DFT results

Calculations on a pair made of a hydrogen interstitial defect and a carbon-on-aluminum substitution (H(i)–C(Al)) in alpha-Al2O3 [R-3c, rhombohedral] (charge 0, atom: O with 1 C at 1.45 Å and 3 Al at 1.92 to 2.23 Å, 1.4 Å from the defect) with HSE06 ΔSCF on r2SCAN geometries (remark: such values missed their lab check) yield an O 1s core-level shift (CLS) referenced to the ideal bulk crystal of 1.35 eV.

Calculations on an O atom (in C2H3O2; bonded to C, and to Zr of the surface; one of 2 alike) of reacted acetic acid (split into C2H3O2 (on Zr) and H (on O)) on clean (-111)-oriented monoclinic ZrO2 surface (coverage = 0.75/nm2) with PBEsol ΔSCF on r2SCAN+rVV10 geometries (remark: not checked against measurements; other products may be lower) yield an O 1s CLS vs. C-bonded O in gas-phase AcOH of -1.10 eV.

Calculations on an O atom (of a hydroxyl; neighbours Zn at 2.04 Å (which has 4 O), In at 2.19 Å (6 O), In at 2.33 Å (5 O); H at 0.986 Å; 0.99 Å from the defect) at interstitial H (charge -1; as a hydroxyl; nearest metals Zn at 2.5 Å, In at 2.7 Å, Ga at 2.8 Å, In at 2.8 Å and In at 3.0 Å) in a-InGaZnO (In:Ga:Zn = 1:3:2) with r2SCAN ΔSCF (remark: a learned potential made the glass; metals trap two of the electrons, and in HSE06 such forms are almost never as stable as charge +1; includes a lasting rearrangement of the glass; without the cell's charged background, about 0.2 eV higher per unit of positive charge) yield a ΔBE(O 1s) relative to the O mean in the defect-free film of 1.18 eV.

Calculations on an O atom (of a hydroxyl; neighbours Zn at 2.03 Å (which has 4 O), Zn at 2.11 Å (4 O), Zn at 2.12 Å (4 O); H at 0.971 Å; 0.97 Å from the defect) at interstitial H (charge +1; as a hydroxyl; nearest metals Zn at 2.5 Å, Zn at 2.6 Å, Zn at 2.6 Å, In at 2.7 Å and In at 3.2 Å) in low-density non-crystalline InGaZnO4 (mass density 5.24 g/cm³) with r2SCAN ΔSCF (remark: a learned potential made the glass; includes a lasting rearrangement of the glass; without the cell's charged background, about 0.2 eV higher per unit of positive charge) yield a ΔBE(O 1s) relative to the O mean in the defect-free film of 1.40 eV.

With LAK ΔSCF on r2SCAN geometries, we obtain for an O atom (neighbours Ga at 1.91 Å (which has 5 O), Ga at 1.92 Å (5 O), In at 2.13 Å (5 O); H at 2.28 Å; 2.28 Å from the defect) at interstitial H (charge -1; as H on metal; nearest metals In at 1.7 Å, Ga at 2.3 Å, In at 3.0 Å, Ga at 3.2 Å and Ga at 3.2 Å) in a-InGaO (In:Ga = 3:1) (remark: not checked against measurements; a learned potential made the glass; the structure isn't a minimum in HSE06; usually not the lowest form at this charge; includes a lasting rearrangement of the glass; without the cell's charged background, about 0.2 eV higher per unit of positive charge) a ΔBE(O 1s) relative to the O mean in the defect-free film of 0.32 eV.

With HSE06 ΔSCF on r2SCAN+rVV10 geometries, we obtain for an O atom (bonded to H and C, and to Si of the surface) of intact adsorbed EtOH on amorphous SiO2 after drying, with 1.4 free OH/nm² and exposed, strained Si centers (coverage = 0.69/nm2) (remark: not checked against measurements; one small patch, and a learned potential made the glass; the surface is metastable, as it has a lower form) a core-level O 1s binding-energy shift (relative to O bonded to H and C in gaseous EtOH) of 2.45 eV.

With HSE06 ΔSCF, we obtain for an O atom (bonded to 2 Si at 1.62 to 1.66 Å with an angle of 144°; 3.2 Å from the defect's centre; 1.7 Å into the amorphous SiO2 from the interface) at a Si dangling bond (backed by three Si, a model of the Pb1 centre) (charge -1; 0.3 Å into the Si from the interface) in a stack of nitrided Si(001)/SiO2 stack (remark: atoms' shifts narrowly missed their lab check; one small model of the interface) an O 1s CLS vs. mean BE inside defect-free a-SiO2 of -1.34 eV.

Calculations on an O atom (bonded to 1 Al at 1.78 Å and 3 Hf at 2.02 to 2.76 Å; 2.2 Å from the defect's centre; 0.5 Å into the amorphous HfO2 from the interface) at an O vacancy (charge 0; 1.7 Å into the amorphous HfO2 from the interface) in a stack of amorphous Al2O3 capped with amorphous HfO2 with PBEsol ΔSCF on HSE06 geometries (remark: atoms' shifts narrowly missed their lab check; one small model of the interface) yield an O 1s CLS vs. mean BE inside defect-free a-HfO2 of 0.57 eV, an initial-state component of the O 1s binding-energy shift, referenced to the average peak position inside the pristine a-HfO2 of 0.38 eV and an O 1s final-state shift, referenced to the mean peak position in the interior of the pristine amorphous HfO2 of 0.19 eV.

Calculations on an O atom (bonded to 3 Al at 1.78 to 1.94 Å; 6.0 Å into the amorphous Al2O3 from the interface) in a stack of overlayer of Al2O3 on (001)-oriented InP terminated by indium atoms with PBEsol ΔSCF on HSE06 geometries (remark: atoms' shifts narrowly missed their lab check; one small model of the interface) yield a core-level shift (CLS) of O 1s from its mean binding energy at interior sites of the amorphous Al2O3 of 0.55 eV, an initial-state contribution to the O 1s core-level shift relative to the mean line inside the amorphous Al2O3 of 0.55 eV and an O 1s binding-energy shift due to final-state effects (reference: average line inside the amorphous Al2O3 film) of 0.00 eV.

Calculations on an O atom (neighbours Ga at 1.80 Å (which has 4 O), Ga at 2.06 Å (6 O), In at 2.11 Å (5 O); 3.51 Å from the defect) at an O vacancy (charge 0; the missing O was bonded to 1 In, 1 Ga and 2 Zn; nearest metals Zn at 1.6 Å, Zn at 1.7 Å, In at 2.1 Å, Ga at 2.9 Å and Ga at 3.7 Å) in amorphous In-Ga-Zn oxide (In:Ga:Zn = 1:1:2) with r2SCAN ΔSCF (remark: not checked against measurements; a learned potential made the glass; includes a lasting rearrangement of the glass) yield a ΔBE(O 1s) relative to the O mean in the defect-free film of -0.14 eV.

With r2SCAN ΔSCF, we obtain for an O atom (of a hydroxyl; neighbours In at 2.20 Å (which has 5 O), In at 2.26 Å (5 O), In at 2.36 Å (4 O); H at 0.972 Å; 0.97 Å from the defect) at an O vacancy holding two H (charge +2; as one H on metal and a hydroxyl; the missing O was bonded to 2 In and 2 Zn; nearest metals In at 2.0 Å, Zn at 2.2 Å, In at 2.4 Å, Zn at 2.7 Å and Zn at 3.1 Å) in a-InGaZnO (In:Ga:Zn = 3:1:1) (remark: a learned potential made the glass; without the cell's charged background, about 0.2 eV higher per unit of positive charge) a ΔBE(O 1s) relative to the O mean in the defect-free film of 1.99 eV.

With HSE06 ΔSCF on r2SCAN geometries, we obtain for an O atom (neighbours Zn at 1.93 Å (which has 4 O), Zn at 2.03 Å (4 O), Zn at 2.05 Å (4 O), In at 2.22 Å (6 O)) in a-InZnO (In:Zn = 2:1) (pristine, quenched model 1) (remark: not checked against measurements; a learned potential made the glass) a ΔBE(O 1s) relative to the O mean in the defect-free film of 0.00 eV.

Calculations on an O atom (bonded to 3 Al at 1.78 to 1.97 Å; 2.4 Å from the defect's centre; 1.6 Å into the amorphous Al2O3 from the interface) at an O vacancy (charge 0; 0.3 Å into the amorphous Al2O3 from the interface) in a stack of amorphous Al2O3 capped with amorphous ZrO2 with r2SCAN ΔSCF on HSE06 geometries (remark: atoms' shifts narrowly missed their lab check; one small model of the interface) yield a defect-induced shift in the O 1s binding energy of the same atom of 0.10 eV.

With HSE06 ΔSCF on r2SCAN+rVV10 geometries, we obtain for an O atom (bonded to Mo, and to Hf of the surface) of intact adsorbed MoO2Cl2 on fluorinated monoclinic HfO2(-111), with 18.3 F per nm² (coverage 0.76 per nm²) (remark: not checked against measurements; the surface is metastable, as it has a lower form; a bond of the surface opens) an O 1s CLS vs. Mo-bonded O in gas-phase MoO2Cl2 of -0.21 eV.

Calculations on an O atom (bonded to C and Al, and to Si of the surface) of intact adsorbed AlMe2(OiPr) on CoSi2(111) (bare, Si-Co-Si termination) (coverage = 0.91/nm2) with PBEsol ΔSCF on r2SCAN+rVV10 geometries (remark: not checked against measurements; at best metastable, as a reacted form is lower) yield a core-level O 1s binding-energy shift (relative to O bonded to C and Al in gaseous AlMe2(OiPr), after adding the adsorbate-free surface's work function) of 0.42 eV.

Calculations on an O atom (neighbours Ga at 1.79 Å (which has 4 O), Zn at 1.93 Å (4 O), Zn at 1.94 Å (4 O); 3.59 Å from the defect) at an O vacancy (charge +2; the missing O was bonded to 1 In, 1 Ga and 2 Zn; nearest metals Ga at 2.0 Å, Zn at 2.1 Å, Zn at 2.6 Å, In at 2.7 Å and Zn at 3.2 Å) in a-InGaZnO (In:Ga:Zn = 1:1:4) with r2SCAN ΔSCF (remark: not checked against measurements; a learned potential made the glass; includes a lasting rearrangement of the glass; without the cell's charged background, about 0.2 eV higher per unit of positive charge) yield a ΔBE(O 1s) relative to the O mean in the defect-free film of 0.05 eV.